Computed values

When Mo2 Se8 V1 W1 (Cm) is calculated with MACE-MPA-0 (machine-learned potential) (remark: doubtful: it includes the strain energy of another functional's geometry), the WV3Se8–WMo3Se8 mixing energy (Cm endmembers as reference) is 11.05 meV/atom.